Formula, Space group, System, Functional, Remark, Result
gaseous Ir(dmae), -, name: (2-dimethylaminoethoxo)iridium, CCSD(T)//ωB97X-D3(BJ), not checked against measurements; spin-contaminated, vertical electron affinity 0.21 eV
a-GaZnO (Ga:Zn = 1:5), -, "Zn atom (bonded to 4 O at 1.94 to 2.07 Å), non-defective cell, melt-quench realization 6", LAK on r²SCAN geometries, "such values missed their lab check; a learned potential made the glass; the sign means little, as η is near 1", quadrupole coupling C_Q of ⁶⁷Zn -16.2 MHz
α-AlF₃(011̄2) at its sixfold-coordinated site, -, "ligand transfer F* + Ga(CH3)3 → CH3* + GaF(CH3)2, which hands CH3 to a top Al atom (originally bonded to 6 F), 1.92 nm² surface cell", ωB97M-V//r²SCAN+rVV10, not checked against measurements, energy of the most strongly bound state found (relative to the separated reactants) -2.10 eV; reaction energy (from the most strongly bound state found to the separated products) 2.83 eV
NbSi₂, #180, "free-standing wire, 0.59 nm across and running along [21̄1̄0],, 9-atom Nb₃Si₆ repeat unit", DFT-r2SCAN, -, share of the bulk's bonds lost in the ideal cut (bonds of up to 3.14 Å) 40 %; share of undercoordinated atoms in the ideal cut 100 %
wurtzite AlN, -, "substitutional S on the N site complexed with substitutional Ge on the Al site, charge +1, spin 1/2, about Cs symmetry, nucleus: Al with 4 N at 1.88 to 1.92 Å, 2.67 Å from the atom with the most spin, mean of 2 alike", PBEsol on HSE06 geometries, this charge is never the stable one, quadrupole coupling eQVzz/h of ²⁷Al -2.68 MHz; net spin on the atom (in its Voronoi cell) 0.043 electrons
a-InZnO (In:Zn = 1:1), -, "O atom (neighbours Zn at 1.95 Å (which has 4 O), In at 2.07 Å (5 O), In at 2.14 Å (6 O), In at 2.25 Å (5 O); 2.55 Å from the defect) at an O vacancy (charge 0; the missing O was bonded to 3 In and 1 Zn; nearest metals Zn at 1.6 Å, In at 2.0 Å, In at 2.0 Å, In at 2.9 Å and In at 3.1 Å), spectral broadening 1 eV, measured ZnO peak used as the energy calibration standard", r²SCAN with half a core hole, not checked against measurements; a learned potential made the glass, peak cross-section of the O K-edge absorption (1st of 4 peaks) 0.87 Mb; peak cross-section of the O K-edge absorption (2nd of 4 peaks) 1.24 Mb; peak cross-section of the O K-edge absorption (3rd of 4 peaks) 0.65 Mb; peak cross-section of the O K-edge absorption (4th of 4 peaks) 0.47 Mb
CH₂C(ads) → CHC(ads) + H(ads) on Al-terminated D023-ZrAl₃(110), -, -, harmonic transition-state theory on rev-vdW-DF2, this method missed its lab check on barriers, "log10 of the forward rate constant in s⁻¹ (200 °C) 2.0; log10 of the forward rate constant in s⁻¹ (300 °C) 3.9; log10 of the forward rate constant in s⁻¹ (400 °C) 5.4; log10 of the backward rate constant in s⁻¹ (300 °C, per site at unit coverages) 7.6"
gas-phase ligand exchange Rh(EtCp)(cod) + AlH3 → RhH(cod) + AlH2(EtCp), -, "cod: 1,5-cyclooctadiene", ωB97X-D3(BJ), -, Rh-C distance (reacting bond in the first reactant) 2.21 Å; Rh-C Mayer bond order (reacting bond in the first reactant) 1.80; Hirshfeld charge on the Rh in the first reactant 0.35 e; Al-H distance (reacting bond in the second reactant) 1.59 Å; Al-H Mayer bond order (reacting bond in the second reactant) 0.95; Hirshfeld charge on the Al in the second reactant 0.49 e
single-atom Ge on H-saturated diamond(111) (one H per top-layer C), -, -, HSE06//r²SCAN+rVV10, the same calculation in r2SCAN+rVV10 missed its lab check on barriers, hopping diffusion barrier in the easiest direction 0.041 eV
Ta₂Si, #140, "free-standing (110) slab, 0.29 nm thick,, slab of 3 atomic layers cleaved to leave Ta 0.75 Å above the underlying Si plane on each face", PBEsol + non-self-consistent spin-orbit coupling on rescaled r²SCAN geometries, the relaxation wasn't fully converged; functionals differ widely on its moments, density of states at the Fermi level 1.20 states/(eV atom)
a regular C-C bond near the interface of SiO2 on the polar faces of 4H-SiC (model 4), -, "1.1 Å into the 4H-SiC from interface 1, the Si face, (0001), of 4H-SiC against SiO2, total charge 0, reaction: C-C + H2S → C-SH + H-C", HISS, one path at one site in one model; an end point may not be fully relaxed; the path dips below its end; not checked against measurements, energy of the final state relative to the neutral site alone and H2S in the gas 2.87 eV
SiMe3Cl adsorbed on amorphous Si3N4 with 4.3 F and 4.3 NH per nm², -, "coverage 0.86 per nm², intact", rev-vdW-DF2//r²SCAN+rVV10, "not checked against measurements; one small patch, and a learned potential made the glass; the surface is metastable, as it has a lower form", adsorption energy (negative if bound) -0.57 eV
monoclinic HfO₂, -, "substitutional Nb on the Hf site complexed with substitutional Ba on the Hf site, charge -2, spin 1/2, about C1 symmetry, nucleus: Nb with 7 O at 1.92 to 2.38 Å, part of the defect and with the most spin", r²SCAN on HSE06 geometries, "transition-metal guests' couplings missed their lab check; much of the isotropic part may be the PAW potential's error; the PAW potential put a test molecule's isotropic part far off; the orbital term is left out, and may be large; in a test radical the isotropic part was over 25% off the all-electron value", isotropic ⁹³Nb hyperfine coupling a -282 MHz
bixbyite In₂O₃(111) with a bridging hydroxyl coverage of 3.4 OH/nm², -, "reaction O-InMe2* + O3 → O-InMe(CH2-OOOH)* (oxidant's insertion; following O-H* + InMe3 → O-InMe2* + CH4; the grafted In is bonded to one O and one OH of the surface), 1.78 nm² surface cell", r²SCAN+rVV10, not checked against measurements, "adsorption energy before reaction (negative if bound) -0.86 eV; reaction energy (from the separated reactants to the product) -2.41 eV; reaction energy (from the separated reactants to the product, at the best site found) -2.58 eV"
amorphous InGaZnO_x (In/Ga/Zn molar ratio 10/1/1), -, "In atom (with a share of the trapped electrons; neighbours O at 2.00, 2.17, 2.30 and 2.65 Å; nearest metal In at 2.88 Å; 4.3 Å from the defect) at interstitial H (charge -1; as a hydroxyl; nearest metals In at 2.7 Å, In at 2.8 Å, In at 2.8 Å, In at 3.0 Å and In at 3.0 Å)", r²SCAN ΔSCF, "not checked against measurements; a learned potential made the glass; metals trap two of the electrons, and in HSE06 such forms are almost never as stable as charge +1; includes a lasting rearrangement of the glass; without the cell's charged background, about 0.2 eV higher per unit of positive charge", core-level In 3d binding-energy shift (relative to its element's mean in the defect-free film) -0.07 eV
gaseous Ni(C2H4)(CO)2, -, name: dicarbonyl(ethylene)nickel, binary-encounter-Bethe (BEB) theory on G0W0 levels//ωB97X-D3(BJ), not checked against measurements, total electron-impact ionization cross section at 70 eV 15.3 Å²; total electron-impact ionization cross section at 100 eV 15.7 Å²; total electron-impact ionization cross section at 200 eV 13.8 Å²; total electron-impact ionization cross section at 500 eV 8.93 Å²; total electron-impact ionization cross section at 1000 eV 5.67 Å²
"unsaturated bond on a Ga atom bonded to three N atoms, close to the interface of SiO₂ on the polar faces of GaN", -, "0.7 Å into the GaN from interface 1, the Ga face, (0001), of GaN against SiO2, total charge 0, reaction: Ga• + H2S → Ga-SH + H", r²SCAN+rVV10, "one path at one site in one model; a route with other bond changes is lower; the released atom ends up bonded, not free; more than one step, with one saddle converged; not checked against measurements", forward barrier 1.48 eV; reverse barrier 0.83 eV
amorphous InGaZnO_x (In/Ga/Zn molar ratio 2/3/1), -, "Zn atom (bonded to 5 O; 2.63 Å from the defect) at interstitial H (charge -1; as H on metal; nearest metals In at 1.8 Å, Ga at 1.9 Å, In at 2.5 Å, Zn at 2.6 Å and In at 3.2 Å)", DFT-r2SCAN, such values missed their lab check; a learned potential made the glass; usually not the lowest form at this charge, quadrupole coupling C_Q of ⁶⁷Zn -5.2 MHz; field-gradient asymmetry η 0.82
Mo(CO)₆ adsorbed on bare wurtzite-phase ZnO(101̄0), -, "non-dissociative adsorption, θ = 0.75 nm⁻²", RPBE-D3//r²SCAN+rVV10, not checked against measurements, adsorption energy (negative if bound) -0.94 eV
cubic InP, #216, "vacant P site complexed with substitutional Si on the In site, ground-state configuration in each charge state", DD-r²SCAN, the pair may not be bound, "relaxation volume (charge +2, Fermi level at the valence band top) -3.3 Å³; relaxation volume (charge +2, Fermi level at the conduction band bottom) 24.8 Å³; slope of the formation energy with tensile biaxial strain in the (001) plane (charge +2, Fermi level at the valence band top) 13 meV/%; slope of the formation energy with tensile strain under uniaxial stress along [110] (charge +2, Fermi level at the valence band top, minimum over orientations) -8 meV/%; slope of the formation energy with tensile strain under uniaxial stress along [110] (charge +2, Fermi level at the valence band top, maximum over orientations) 21 meV/%"
CH₃CH₂I* → C₂H₅* + I* on Cp-precovered Ru(0001) (1.9 Cp/nm²), -, surface cell area 1.59 nm², r²SCAN+rVV10//rev-vdW-DF2, the same calculation in rev-vdW-DF2 missed its lab check on clean surfaces' barriers; the clean surface's cell may differ in width; further bonds break past the saddle, "energy of the transition state less that on the clean surface, both relative to the gas 0.18 eV"
bond scission in TiI₄* yielding TiI₃* + I* on Al-terminated Al₃Ti(110) after adsorption of an additional 17.1 Al atoms nm⁻², -, surface cell area 1.4 nm², harmonic transition-state theory on optB88-vdW//rev-vdW-DF2, "the same calculation in rev-vdW-DF2 missed its lab check on clean surfaces' barriers; an adsorbed state may be short-lived; it may split as it lands; the saddle has no imaginary mode on a rigid slab; may be too fast, as any rise to the separated fragments isn't counted", log10 of the forward rate constant in s⁻¹ (200 °C) 12.1; log10 of the forward rate constant in s⁻¹ (300 °C) 12.1; log10 of the forward rate constant in s⁻¹ (400 °C) 12.2
"Zn₂SnO₄ (P₄₁₂₂) with Si replacing 6.25% of the Zn atoms, i.e. 1.5×10²¹ Si atoms per cm³", -, "neutral dopant in a periodic supercell, site coordinated by 4 O, undoped r2SCAN lattice parameters, site symmetry 2, without SOC", HSE06 on r²SCAN geometries, "not checked against measurements; another form is close in energy, and other methods may prefer it", shift of the valence band edge on doping (aligned at the host's cores) -0.052 eV; spectral weight kept by the valence band edge 82 %; share of the valence band edge on Si 0.0 %; shift of the conduction band edge on doping (aligned at the host's cores) -0.457 eV; spectral weight kept by the conduction band edge 96 %; share of the conduction band edge on Si 1.5 %
Si(100)-(2×1):Br with one Br per dimer Si atom, -, "one impact of a neutral 35 eV Ar atom, 0° incidence, targeted 0.1 Å from the highest atom, which is Br, passing 0.10 Å from Br 2.1 Å over the top and 0.70 Å from Si level with the top, 0 K slab", r²SCAN molecular dynamics, "not checked against measurements; one trajectory, not a mean", "number of the slab's bonds left broken (between the atoms that remain, after relaxing) 2; number of new bonds in the slab (between the atoms that remain, after relaxing) 2"